Calculated properties

crystal & symmetry & functional & opposite-spin valence band edge below the VBM [eV] & width of the fully spin-polarized energy window above the CBM [eV] \\
\hline
monoclinic Cs3CePu2Te6 & C2/m & r²SCAN+rVV10 & 0.83 & 0.95 \\